At the MACE-MPA-0+D3(BJ) (machine-learned potential) level, ordered MgS0.5Te0.5 in No. 156 ((11-20)-plane biaxial strain: -1%) shows a volume of 27 Å³ per atom.
At the vdW-DF-C09 level, RbVFeO6 in No. 74 shows a largest spin moment on one atom of 1.724 μB.
According to HSE06@PBE, Sn3S2Se4 in No. 164 has a calculated band gap of 1.3 eV.
As measured, CoGa (Pm-3m) has a formation enthalpy of -71 kJ/mol (B2). According to DFT-PBEsol, B2 CoGa has an energy of formation of -0.3 eV per atom.
As measured, AlN (P63mc) has a bulk modulus of 205 GPa. At the PBEsol+D3 level, AlN in P63/mmc shows a bulk modulus of 248 GPa.
According to DFT-PBE, ZrSnS4 in No. 74 has a hole mass (harmonic mean over directions) of 0.725 m_e.
At the GFN1-xTB (tight binding) level, ZrNi6Si6 in No. 191 (ε_[0001] = +1.5%, uniaxial) shows a volume of 14 Å³ per atom.
According to WC, In in P6/mmm has a density of states within about 0.2 eV of the Fermi level of 0.569 states/eV per atom and a mean Fermi velocity of 13.16 10⁵ m/s.
At the HSE06@PBE level, HfPtS4 in No. 10 shows a calculated smallest direct gap of 1.733 eV.
At the SevenNet-0 (machine-learned potential) level, Zr2TiGeO8 in No. 8 ((010)-plane biaxial strain: -2.4%) shows an energy relative to the unstrained cell of 14.53 meV/atom and a mean in-plane stress, positive in tension of -7.391 GPa.
At the WC level, TaMoCSi in No. 160 shows a density of states within about 0.2 eV of the Fermi level of 0.807 states/eV per atom and a mean Fermi velocity of 3.755 10⁵ m/s.
At the bond-order (force field) level, ordered Cd0.5Zn0.5Te in No. 160 ((0001)-plane biaxial strain: +2%) shows a volume of 31 Å³ per atom.
According to DFT-PBEsol, ordered Ga0.2Al0.8Sb in No. 44 has a longest distance from Ga to its first shell of neighbours of 2.657 Å.
According to DFT-PBE, HfZr2GeS8 in No. 115 has a density of 4.613 g/cm³, a mean distance to the nearest neighbour of 2.499 Å, a lattice constant a of 4.349 Å, a lattice constant c of 13.14 Å and a mean distance from the Ge site to its 4 nearest neighbours of 2.486 Å.
According to PET-OMat-S (machine-learned potential), an isolated sheet of TiSe2 (titanium diselenide) (ε_biax = -1.2% in plane) has an energy relative to the unstrained cell of 2.417 meV/atom and a mean in-plane stress, positive in tension of -0.944 N/m.
At the DFT-PBEsol level, Cu2PbPAs in No. 99 shows a lattice constant a of 3.714 Å, a lattice constant c of 7.348 Å, a density of 7.212 g/cm³ and a mean distance to the nearest neighbour of 2.496 Å.
At the PBE0@PBE level, PbSn2O3 in No. 129 (ε_[001] = +0.75%, uniaxial) shows a calculated smallest direct gap of 2.689 eV.
According to DFT-r2SCAN, ScGaO3 in No. 194 ((11-20)-plane biaxial strain: +1.2%) has a volume of 11 Å³ per atom.
According to SevenNet-l3i5 (machine-learned potential), InGa2Al2Sb5 in No. 44 has a volume of 31 Å³ per atom.
At the DFT-PBE level, BaCaW2O8 in I-4 (remark: doubtful) shows a mean electron mass of 2.20 electron masses.
According to DFT-r2SCAN, TiMoN2 in No. 187 (in the unit cell of ZrMoN2) has a density of states within about 0.2 eV of the Fermi level of 0.530 states/eV per atom and a mean Fermi velocity of 1.983 10⁵ m/s.
According to DFT-PBE, LaYO3 (lanthanum yttrium oxide) in No. 156 ((0001)-plane biaxial strain: +2.4%, cell clamped out of plane) (remark: without LO-TO splitting) has a top optical phonon of 471 cm⁻¹.
According to optB88-vdW, ReSSe in No. 187 has a bulk modulus of 39 GPa.
At the DFT-PBEsol level, LuYOsMg in No. 216 (ε_[110] = +1.6%, uniaxial) shows a density of states within about 0.2 eV of the Fermi level of 0.592 states/eV per atom, a mean Fermi velocity of 4.612 10⁵ m/s, an energy relative to the unstrained cell of 1.367 meV/atom and a uniaxial stress, positive in tension of 1.393 GPa.